Q: What does TASK give for a Ge dangling bond (backed by two Si and one Ge) with added NH2 near the interface of SiO2 on relaxed Si0.5Ge0.5(001) (in the Si<sub>0.5</sub>Ge<sub>0.5</sub>, 0.9 Å away from interface 1) (remark: one site in one model; one charge is only metastable; a lower structure may be missing; the passivant also bonds to other atoms; its rebonding leaves an atom further out short of a bond; the same calculation in HSE06 missed its lab check)?
A: The +2/+1 CTL relative to the Si<sub>0.5</sub>Ge<sub>0.5</sub> VBM is -0.46 eV and the +1/0 CTL relative to the Si<sub>0.5</sub>Ge<sub>0.5</sub> VBM is -0.54 eV.